DFT results

Q: What does harmonic transition-state theory on RPBE//rev-vdW-DF2 give for the reaction Ti(N(CH3)2)2* + H* → Ti(N(CH3)2)* + HN(CH3)2* on N/Ti-terminated TiN(100) (remark: the saddle is only one stage's, and another may be higher; DFT didn't follow the whole path)?
A: The log₁₀(k1/s⁻¹), forward step, per site with θ = 1 for each adsorbed reactant, T = 200 °C is -3.2, the log₁₀(k1/s⁻¹), forward step, per site with θ = 1 for each adsorbed reactant, T = 300 °C is -0.2, the log₁₀(k1/s⁻¹), forward step, per site with θ = 1 for each adsorbed reactant, T = 400 °C is 1.8 and the log10 of the reverse rate coefficient in s⁻¹ per surface site at 300 °C, for unit coverages of the reacting species is 9.2.

Task: estimate the rev-vdW-DF2 result for CHNH adsorbate on IrSi(011) with Si termination, indexed with axes b < a < c.
Answer: nearest-neighbour C_ads–Ir_surf distance 1.99 angstrom, nearest-neighbour N_ads–Si_surf distance 1.83 angstrom, intra-adsorbate C–H bond length 1.10 angstrom, intra-adsorbate C–N bond length 1.32 angstrom and intra-adsorbate N–H bond length 1.02 angstrom